Simulation summary

near-interface O_i at the GaN(0001)/HfO₂ interface, 1.0 Å into the amorphous HfO2 from interface 1, the Ga face, (0001), of GaN against HfO2, bonded to 2 Ga + 1 N at charge +2, bonded to 1 Ga + 2 Hf at charge -2
functional: HSE
remark: one site in one model; the defect moves or rebonds away from this site
total spin magnetic moment (q = 0): 0.00 μ_B
d_min of the O atom (bond to Ga, q = 0): 1.871 Å
intrinsic atomic orbital charge, O atom, q = 0: -0.77 e

6-layer WS₂ in AbA BcB CaC BcB CaC AbA stacking, site order: bottom to top, uppercase = anion
functional: optB86b-vdW
remark: not checked against measurements
a (fixed at the monolayer value): 3.168 Å
electrostatic potential step Δφ across the slab (vacuum above minus below): -172.5 mV
vertical electric polarisation P_2D (upwards taken as positive): -1.527 pC/m

inward diffusion of O at the N-terminated ε-TaN(10-11) surface, the most weakly bound atom of an adsorbed layer of 4.8 O atoms/nm² (4 per cell), with the others left on the surface, from its most stable site on the surface to that up to 2.15 Å deep
functional: r2SCAN+rVV10 on rescaled rev-vdW-DF2 geometries
remark: not checked against measurements; the saddle leads to a state with a displaced host atom; the saddle leads to a state with another adatom moved
overall activation barrier E_a (not ZPE-corrected): 3.33 eV

Cp adsorbed on Mo/Si-terminated tetragonal MoSi2(110)
functional: rev-vdW-DF2
d_min(C–Mo), adsorbate C to surface Mo: 2.33 Å
d_min(C–Si), adsorbate C to surface Si: 1.96 Å
maximum C-C bond length within the adsorbate: 1.56 Å

activated complex of the insertion SiH₃N(CH₃)₂(g) + GeH₂(g) → CH₃N(CH₃)SiH₂GeH₃(g), on the singlet surface
functional: ωB97X-D3(BJ)
breaking Si–H bond length: 1.70 Å
bond order (Mayer) of the Si–H bond undergoing cleavage: 0.44
length of the forming Si–Ge bond: 2.68 Å
forming-bond Si-Ge Mayer BO: 0.50
length of the forming Ge–H bond: 1.69 Å
forming-bond Ge-H Mayer BO: 0.50

indium zinc oxide (amorphous, 2 In per 1 Zn), O atom (bonded to 2 In and 2 Zn; 3.35 Å from the defect) at an O vacancy (charge 0; the missing O was bonded to 4 In; nearest metals In at 2.0 Å, In at 2.0 Å, In at 2.5 Å, In at 2.6 Å and In at 3.3 Å)
functional: r²SCAN
remark: not checked against measurements; a learned potential made the glass; it may ionize in a larger cell; includes a lasting rearrangement of the glass; with the core hole its sign may differ
initial-state O 1s binding energy relative to the average for oxygen in the defect-free film: -0.06 eV
initial-state chemical shift of the O 1s XPS binding energy from the same atom's defect-free value: 0.30 eV

TiN(111) with a complete NH monolayer at the would-be N positions, C atom (in C2H6Al; bonded to 3 H and Al; one of 2 alike) of the adsorbed product of the step N-H* + AlMe3 → N-AlMe2* + CH4, adsorption density 1.08 nm⁻²
functional: r2SCAN on r2SCAN+rVV10 geometries
remark: an idealized termination; the product may have lower forms; the hole is probably overscreened in this small cell
atoms-in-molecules (AIM) charge on C with the core vacancy present and its charge counted: -1.34 e
Bader electrons gained by the adsorbate upon core-hole creation (overestimates the charge transfer): 0.27

β-Si₃N₄(101̄0) with surface group densities of 4.5 nm⁻² for NH₂ and 4.5 nm⁻² for NH, etch step (*N)2SiF2 + HF(g) + HF(g) → (*N)SiF3 + *NH + HF(g) (HF breaking the Si-N back bond, with a second HF as the proton's relay; once the site has reacted with 1 HF), 1.32 nm² surface cell
functional: RPBE//r2SCAN+rVV10
remark: not checked against measurements; a proton is already shared or passed in the adsorbed state
combined adsorption energy E_ads of both molecules in the pre-reaction complex (negative if favourable): -1.12 eV

reaction Rh(hfac)(CO)2(g) + 1/4 CH3OH(g) → Rh(s) + Hhfac(g) + 9/4 CO(g), Hhfac: hexafluoroacetylacetone (enol), hfac: hexafluoroacetylacetonate
functional: ωB97M(2) with measured sublimation enthalpies
remark: the same calculation in ωB97M-V missed its lab check
ΔH(298 K) of reaction: 0.94 eV

the gas-phase oxidative addition Rh(hfac)(CO)2 + H2O → RhH(hfac)(OH)(CO)2, hfac: hexafluoroacetylacetonate
functional: transition-state theory with Eckart tunneling on r2SCAN-D4//ωB97X-D3(BJ)
remark: the same calculation in ωB97M-V missed its lab check on rates; may be far slower at low pressure
log10 of the high-pressure-limit rate constant (cm³ molecule⁻¹ s⁻¹) at 100 °C: -33.9
log10 of the high-pressure-limit rate constant (cm³ molecule⁻¹ s⁻¹) at 200 °C: -29.5
log10 of the high-pressure-limit rate constant (cm³ molecule⁻¹ s⁻¹) at 300 °C: -26.5
log10 of the high-pressure-limit rate constant (cm³ molecule⁻¹ s⁻¹) at 400 °C: -24.4

the reaction CCH2CH2CCCHCHC* → CCH2CH2C* + CCHCHC* on Ir(111) precovered with 3.9 N per nm², 1.03 nm² cell
functional: optB88-vdW//rev-vdW-DF2
remark: the same calculation in rev-vdW-DF2 missed its lab check on clean surfaces' barriers
activation energy from the adsorbed reactant: 1.70 eV
activation barrier for the back reaction starting from separately adsorbed products: 1.42 eV
difference in gas-referenced transition-state energy between the covered and clean surfaces (covered − clean): 1.35 eV

gas-phase dissociative electron attachment e⁻ + VCp(OH) → VCp⁻ + OH
functional: PBE0-D3(BJ)//ωB97X-D3(BJ)
remark: not checked against measurements; a ground state's spin is unsure
thermochemical onset at 0 K: 4.88 eV

C [Fd-3m], B on C's site next to O on C's site, charge -2, spin 1/2, about C1 symmetry
functional: PBEsol on HSE06 geometries
total spin-up minus spin-down population of the B atoms: 0.00 electrons
total spin-up minus spin-down population of the C atoms: 0.89 electrons
total spin-up minus spin-down population of the O atoms: 0.11 electrons

unsupported 6-cation-layer HfO₂ (111) slab cleaved from the monoclinic P21/c phase, bare, 1 Ti_Hf per 49 Å² cell, dopants in the surface cation layer
functional: one-shot HSE06 on r2SCAN+rVV10 orbitals and geometries
remark: the same calculation in r2SCAN+rVV10 missed its lab check
E_seg (vs. middle of the film, negative = favorable): -0.383 eV per Ti

HfO₂ on InGa₃Zn₂O₈ (both amorphous), Hf atom (bonded to 6 O at 2.04 to 2.24 Å; 3.4 Å from the defect's centre; at the interface) at an O vacancy with added N (charge +3; spin moment 2 μB; 0.1 Å into the amorphous HfO2 from the interface) in a stack
functional: HSE06 ΔSCF
remark: atoms' shifts narrowly missed their lab check; one small model of the interface; the mean of any spin-split line; includes a wider rearrangement of the stack; atoms move off their sites; the frozen core made Hf's shifts 21% too large in test molecules
ΔBE(Hf 4f) vs. the interior mean of defect-free amorphous HfO₂: 0.34 eV

reaction SiH2Cl2* → SiH2Cl* + Cl* on Si-terminated MnP-type RhSi(011) (axes b < a < c) precovered with 4.4 PF3 per nm², surface cell area 1.58 nm²
functional: harmonic transition-state theory on rev-vdW-DF2
remark: this method missed its lab check on clean surfaces' barriers
log10(k_f/s⁻¹) at 200 °C: -4.0
log10(k_f/s⁻¹) at 300 °C: -1.3
log10(k_f/s⁻¹) at 400 °C: 0.5
log10 of the reverse rate constant in s⁻¹ at 300 °C, per site at unit coverages: -3.3
common logarithm of the reaction probability per surface collision from the gas phase at 300 °C, layer blocking not included: -14.7

hydroxylated (111) surface of MgO bearing 13.1 bridging OH groups per nm², following uptake of 4.4 HCl molecules per nm², 0.92 nm² surface cell
functional: r2SCAN+rVV10
remark: a rebuilt layer, which a real surface needn't reach
initial mean Bader charge on lifted surface O with 1 bonds to added H: -1.43 e
mean Bader charge of lifted surface O bonded to 1 H from the added atoms, after modification: -1.22 e

adsorbed Al monomer on compressively strained Ag(111) (3%, biaxial)
functional: transition-state theory on RPBE with r2SCAN+rVV10's prefactor
remark: not checked against measurements; only a scale, as the barrier is under 3 kT
hopping rate per path in the easiest direction at 25 °C: 4.4e+11 s⁻¹
hopping rate per path in the easiest direction at 100 °C: 6.2e+11 s⁻¹
hopping rate per path in the easiest direction at 250 °C: 9.1e+11 s⁻¹
hopping rate per path in the easiest direction at 400 °C: 1.1e+12 s⁻¹

Ga vacancy near the interface of SiO₂ on the polar faces of GaN, GaN/SiO₂, Ga-polar (0001) GaN at interface 1, 5.9 Å into GaN, 4×N coordination, E_F at VBM of GaN, against α-Ga
functional: HISS
remark: one site in one model; not converged with the cell's size; an unsure charge correction; a hybrid's energy for a metal is a doubtful reference; not checked against measurements
formation energy, charge state -2: 11.74 eV
formation energy, charge state -3: 14.29 eV

a-InGaZnO₄ cooled at a rate of 270 × 10¹² K/s, O atom (neighbours Ga at 1.84 Å (which has 4 O), Zn at 1.99 Å (4 O), Zn at 2.04 Å (4 O); 1.84 Å from the defect) at an O vacancy with one H 4.0 Å away (charge +1; as H on metal; the missing O was bonded to 1 In and 2 Zn; the metals nearest to the vacant site are Zn at 1.8 Å, In at 2.2 Å, Zn at 2.3 Å, In at 2.8 Å and Ga at 3.1 Å)
functional: LAK ΔSCF on r2SCAN geometries
remark: not checked against measurements; a learned potential made the glass; includes a lasting rearrangement of the glass; without the cell's charged background, about 0.2 eV higher per unit of positive charge
O 1s chemical shift in binding energy, referenced to the average of all O sites in the defect-free film: 0.04 eV

AlN, complex formed by a missing Al atom and a substitutional Ge impurity at the Al site (v_Al–Ge_Al), charge -1, spin 1/2, about Cs symmetry, nucleus: Al with 4 N at 1.87 to 1.91 Å, 1.87 Å from the atom with the most spin
functional: r2SCAN on HSE06 geometries
remark: the isotropic part lacks core polarization
²⁷Al Fermi contact coupling A_iso: -28.0 MHz
²⁷Al anisotropic hyperfine constant b (A∥ = a + 2b): 0.79 MHz

GaSb [No. 216], primary Sb recoil, PKA bonded to 4 Ga, 144-atom supercell, T = 0 K, recoil about 3° off [1̄1̄1̄] and 3° from the direction to a bonded neighbor, impact parameter 0.1 Å with the Ga atom 2.6 Å ahead, single trajectory at a PKA energy of 8.29 eV
functional: r2SCAN molecular dynamics
time at which the potential energy reaches its maximum: 187.9 fs
distance between the recoiling atom and its original site at the time of maximum PE: 0.65 Å
Ga–Ga distance of closest approach in the simulation cell: 2.69 Å
Ga–Sb distance of closest approach in the simulation cell: 2.01 Å
Sb–Sb distance of closest approach in the simulation cell: 3.33 Å

reaction MoH2Cp2* → MoHCp2* + H* on Mo(110) precovered with 11.4 H per nm², surface cell area 1.75 nm²
functional: optB88-vdW//rev-vdW-DF2
remark: the same calculation in rev-vdW-DF2 missed its lab check on clean surfaces' barriers
transition-state energy referenced to the vapour-phase reactant: -3.22 eV
difference in gas-referenced transition-state energy between the covered and clean surfaces (covered − clean): 1.06 eV

AlH(CH₃)₂* → Al(CH₃)₂* + H* step on Al-terminated Al₃Ti(110) at a CH₃CH(CH₃)O precoverage of 3.6 nm⁻², surface cell area 1.4 nm²
functional: harmonic transition-state theory on r2SCAN+rVV10//rev-vdW-DF2
remark: the same calculation in rev-vdW-DF2 missed its lab check on clean surfaces' barriers; the layer rearranges into a higher form than its reference, and a lower one may exist; the barrier may be too low, as DFT didn't follow the whole path
common logarithm of the reaction probability per surface collision from the gas phase at 300 °C, layer blocking not included: -4.2

monoclinic HfO₂, complex formed by a substitutional Sc impurity at the Hf site and a substitutional F impurity at the O site (Sc_Hf–F_O), charge +1, spin 1/2, on the O site with 3 Hf at a mean 2.08 Å, about C1 symmetry, nucleus: Sc with 6 O at 2.09 to 2.21 Å and 1 F at 2.19 Å, part of the defect, 2.16 Å from the atom with the most spin
functional: HSE
remark: transition-metal guests' couplings missed their lab check
isotropic ⁴⁵Sc hyperfine coupling constant A_iso: -11.9 MHz
anisotropic hyperfine constant b of ⁴⁵Sc (A∥ = a + 2b): 0.31 MHz

bixbyite Y₂O₃, substitutional Cu impurity at the Y site (Cu_Y), yttrium site having 6 oxygen neighbours, mean distance 2.28 Å, excess of spin-up over spin-down worth 2 μB at charge 0 and 1 μB at charge -1, charge -1 relaxed to a metastable form
functional: HISS
remark: such values missed their lab check
vertical emission energy for recombination of a conduction band electron with the defect in charge state 0: 3.32 eV
vertical photoionization energy for electron emission from charge state -1: 5.83 eV

interstitial oxygen in amorphous indium gallium zinc oxide (In:Ga:Zn = 1:2:1), where the defect of charge 0 is a peroxide species, first O coordinated to Ga at 1.87 Å and Zn at 2.22 Å, second to Zn at 1.96 Å and In at 2.15 Å
functional: DD-PBE0
remark: a learned potential made the glass; not checked against measurements, and a related check on crystals missed; a single hole may be bound too weakly; one site in one model; includes a lasting rearrangement of the glass
trap depth E_c − E_t (-1/0): 1.30 eV
trap depth E_c − E_t (-2/-1): 1.96 eV
trap level E_t − E_v (-1/0): 2.58 eV
trap level E_t − E_v (-2/-1): 1.92 eV

an N vacancy with added OH near the interface of Si3N4 on Si(001), 0.1 Å into the Si from interface 1
functional: TASK
remark: one site in one model; shallow levels aren't counted; the passivant doesn't stay bonded at the defect
most stable charge state over the full Si bandgap: 0.00 e

interstitial Cu near the interface of HfO2/SiO2 on Si(001) (model 2), 2.4 Å into the amorphous SiO2 from interface 3, the second interface of SiO2 with HfO2, bonded to 2 O at charge +1, Fermi level at the VBM of Si, against fcc Cu
functional: r²SCAN
remark: one site in one model; not checked against measurements
formation energy, charge state +1: 1.84 eV

α-quartz SiO₂ [No. 154], complex formed by a Na interstitial defect and a substitutional N impurity at the O site (Naᵢ–N_O), charge -1, spin 1/2, about C1 symmetry, nucleus: O with 2 Si at 1.59 to 1.76 Å and 1 Na at 2.27 Å, 1.76 Å from the atom with the most spin
functional: HSE
remark: this charge is never the stable one
atomic p spin population ρ_p (PAW sphere): 0.072 electrons

the reaction CH3OH* → CH2OH* + H* on Ru(0001) precovered with 1.3 dmbd per nm², 1.59 nm² cell, dmbd: 2,3-dimethylbutadiene
functional: RPBE//rev-vdW-DF2
activation energy from the adsorbed reactant: 0.95 eV
activation barrier for the back reaction starting from separately adsorbed products: 0.87 eV

clean GaAs(110), surface Ga atom (bonded to 3 As, and to N of the adsorbate; 0.2 Å below the adsorbate-free surface's top heavy atom) beside intact adsorbed HfCp(NMe2)3, adsorption density 0.74 nm⁻²
functional: r2SCAN+rVV10
d_min(Ga–As): 2.44 Å
Ga-As bond length (max): 2.52 Å
Ga–N(ads) bond length: 2.05 Å